Task: estimate the r2SCAN result for ZnHfS3 in R-3c.
Answer: static dielectric constant 34

Task: estimate the PET-OMat-S (machine-learned potential) result for IrCu8 in No. 139 (remark: without LO-TO splitting).
Answer: highest zone-center phonon 230 cm⁻¹